First-principles data

| Formula | System | Theory | Remark | Result |
|---|---|---|---|---|
| Si0.5Ge0.5(100)-(2×1), with one H on each dimer atom | etch step (*Ge)(*Si)(*SiH)GeF + HF(g) → (*Si)(*SiH)GeF2 + *GeH (HF breaking the Ge-Ge back bond), at the Ge that starts bonded to F at 1.77, Si at 2.40, Si at 2.47 and Ge at 2.44 Å, whose 2.44 Å bond breaks, 1.22 nm² cell | transition-state theory on HSE06-D3(BJ)//r2SCAN+rVV10 with a ωB97M-V cluster correction | r2SCAN+rVV10 missed its lab check on barriers; one random arrangement of the alloy | log₁₀ of the barrier-crossing rate (s⁻¹ per free site) from the gas phase at 25 °C and 1 Torr -21.0; log₁₀ of the barrier-crossing rate (s⁻¹ per free site) from the gas phase at 250 °C and 1 Torr -10.8; log₁₀ of the barrier-crossing rate (s⁻¹ per free site) from the gas phase at 600 °C and 1 Torr -5.3; log10 of the rate constant in s⁻¹ for reaction from the adsorbed state at 25 °C -19.0; log10 of the rate constant in s⁻¹ for reaction from the adsorbed state at 250 °C -5.6; log10 of the rate constant in s⁻¹ for reaction from the adsorbed state at 600 °C 1.6 |
| Si(100)-(2×1), with one H on each dimer atom | etch step (*Si)2(*SiH)Si• + COF2(g) → (*Si)2(*SiH)SiF + COF(g) (the dangling bond taking F from COF2), 1.18 nm² cell | transition-state theory on r2SCAN+rVV10 | this method missed its lab check on barriers; semilocal DFT tends to lower or remove radicals' barriers | log₁₀ of the barrier-crossing rate (s⁻¹ per free site) from the gas phase at 25 °C and 1 Torr -11.5; log₁₀ of the barrier-crossing rate (s⁻¹ per free site) from the gas phase at 250 °C and 1 Torr -5.4; log₁₀ of the barrier-crossing rate (s⁻¹ per free site) from the gas phase at 600 °C and 1 Torr -1.8; log10 of the rate constant in s⁻¹ for reaction from the adsorbed state at 25 °C -4.4; log10 of the rate constant in s⁻¹ for reaction from the adsorbed state at 250 °C 2.9 |
| α-cristobalite SiO$_2$(101) with single silanols (one OH per surface Si) at 4.9 per nm² | reaction O-Hf(C5H5)2Me* + H2O → O-Hf(C5H5)2(OH)* + CH4 (co-reactant's ligand exchange; following O-H* + HfCp2Me2 → O-Hf(C5H5)2Me* + CH4; the grafted Hf is bonded to one O of the surface), 1.63 nm² slab cell | transition-state theory on HSE06-D3(BJ)//r2SCAN+rVV10 | r2SCAN+rVV10 missed its lab check on barriers; the saddle may be that of another motion | log10 r (r in s⁻¹ per free site), from the gas phase at 1 Torr and 100 °C -4.8; log10 r (r in s⁻¹ per free site), from the gas phase at 1 Torr and 200 °C -3.4; log10 r (r in s⁻¹ per free site), from the gas phase at 1 Torr and 300 °C -2.4; log10 r (r in s⁻¹ per free site), from the gas phase at 1 Torr and 400 °C -1.8; log10 of the rate constant in s⁻¹ from the adsorbed state at 100 °C -1.7; log10 of the rate constant in s⁻¹ from the adsorbed state at 200 °C 1.4 |
| (000$\bar{1}$) face of 4H-SiC with one hydrogen atom bonded to every surface carbon atom | etch step H2O2(g) → H2O (near the surface, with no covalent bond to it) + O (on the site's neighbour Si and a further C), with the surface's Si-C parted (the first reaction of H2O2 near the C-Si back bond of (*Si)3CH), periodic slab with a lateral area of 0.98 nm² | transition-state theory on HSE06-D3(BJ)//r2SCAN+rVV10 | r2SCAN+rVV10 missed its lab check on barriers; a structure isn't fully relaxed; another bond may react more easily; on the hexagonally stacked one of this polytype's two terraces | log₁₀ of the barrier-crossing rate (s⁻¹ per free site) from the gas phase at 25 °C and 1 Torr -31.8; log₁₀ of the barrier-crossing rate (s⁻¹ per free site) from the gas phase at 250 °C and 1 Torr -17.1; log₁₀ of the barrier-crossing rate (s⁻¹ per free site) from the gas phase at 600 °C and 1 Torr -9.0; log10 of the rate constant in s⁻¹ for reaction from the adsorbed state at 25 °C -25.6; log10 of the rate constant in s⁻¹ for reaction from the adsorbed state at 250 °C -9.8 |
| bare Ge(111), with adatoms and rest atoms (2×2) | etch step CH2F2(g) → CH2F (on 1 Ge) + F (on 1 Ge) (CH2F2 breaking its C-F bond), periodic slab with a lateral area of 1.66 nm² | transition-state theory on r2SCAN+rVV10 | not checked against measurements | log₁₀ of the barrier-crossing rate (s⁻¹ per free site) from the gas phase at 25 °C and 1 Torr -15.0; log₁₀ of the barrier-crossing rate (s⁻¹ per free site) from the gas phase at 250 °C and 1 Torr -7.8; log₁₀ of the barrier-crossing rate (s⁻¹ per free site) from the gas phase at 600 °C and 1 Torr -3.7; log10 of the rate constant in s⁻¹ for reaction from the adsorbed state at 25 °C -8.1; log10 of the rate constant in s⁻¹ for reaction from the adsorbed state at 250 °C 0.1 |